DFT results

| Crystal | Case | Theory | Remark | Enthalpy change of the reaction at 298 K [eV] |
|---|---|---|---|---|
| reaction Ru(cymene)(chd)(g) + 32 H2O(g) → Ru(s) + 16 CO2(g) + 43 H2(g) | chd: 1,3-cyclohexadiene, cymene: p-cymene | CCSD(T) with measured sublimation enthalpies | - | 14.66 |
| reaction Mo(N(CH3)2)4(g) + 8/3 SiH4(g) → Mo(s) + 8/3 SiH3N(CH3)2(g) + 2/3 N2(g) + 8/3 CH4(g) | - | ωB97M(2) with measured sublimation enthalpies | the same calculation in ωB97M-V missed its lab check | -4.71 |